Simulation summary

[r2SCAN] Ni at the Σ5 (001) twist grain boundary in bcc Mo, Mo substitutional site, 1.3 Å off the boundary plane, 1 solute/0.99 nm² (remark: this method missed its lab check): E_seg relative to a substitutional site in bulk Mo (negative if bound) = -0.74 eV